Computed values

According to DFT-HSE06, Pb3SrO4 in Cmmm has an atomic volume of 17.6 Å3/atom.
According to DFT-PBEsol, intermetallic Ca2PdAu in Fm-3m, cubic has an atomic volume of 21.8 Å3/atom.
According to r2SCAN+D3(BJ)-ATM, TiNiSi-type YPdAl has an atomic volume of 19.6 Å3/atom.
At the MACE-MPA-0 (machine-learned potential) level, the scandium manganese carbide Sc2MnC2 in C2/m, monoclinic shows an atomic volume of 13.2 Å3/atom.
At the DFT-HSE06 level, intermetallic CuAgSn8 in C222, orthorhombic shows an atomic volume of 24.9 Å3/atom.
According to PET-OMat-S (machine-learned potential), the cesium silver chloride Cs2AgCl7 in I4/mmm, tetragonal has an atomic volume of 33.5 Å3/atom.
According to MACE-MPA-0 (machine-learned potential), intermetallic Mg4Au5Al in P4/mmm, tetragonal has an atomic volume of 17.6 Å3/atom.
According to PET-MAD-S 1.6 (machine-learned potential), Ag3CdHg2P3S12 in C2, monoclinic has an atomic volume of 24.6 Å3/atom.
According to Stillinger-Weber (force field), Cd2Hg4S5Te in P3, trigonal has an atomic volume of 26.3 Å3/atom.
At the MACE-MPA-0 (machine-learned potential) level, InGa3N2Sb2 in Cm, monoclinic shows an atomic volume of 20.3 Å3/atom.
According to DFT-r2SCAN, the magnesium mercury zinc sulfide Mg2HgZnS4 in I-42m, tetragonal has an atomic volume of 22.6 Å3/atom.
According to DFT-r2SCAN, the silver bismuth tungsten oxide AgBiW2O8 in C2/m, monoclinic has an atomic volume of 13.5 Å3/atom.
At the DFT-PBEsol level, BaAlSiF in P4/nmm, tetragonal shows an atomic volume of 21.1 Å3/atom.
According to PET-OMat-S (machine-learned potential), the hafnium iron arsenide Hf6FeAs2 in P-62m, hexagonal has an atomic volume of 18.8 Å3/atom.
According to DFT-r2SCAN, the hafnium niobium vanadium nitride HfNb2VN4 in P3m1, trigonal has an atomic volume of 10.4 Å3/atom.
At the DFT-r2SCAN level, Na2Lu2S3O in C2, monoclinic (remark: doubtful: the cell's symmetry or starting geometry may have kept it from a lower structure) shows an atomic volume of 19.2 Å3/atom.